Computed values

Compound & Symmetry & Functional & Result \\
\hline
calciborite (CaB2O4) & Pccn & r²SCAN & calculated energy band gap 6.69 eV \\
Ba2BiF & P21/c & r²SCAN & heat of formation -2.25 eV/atom \\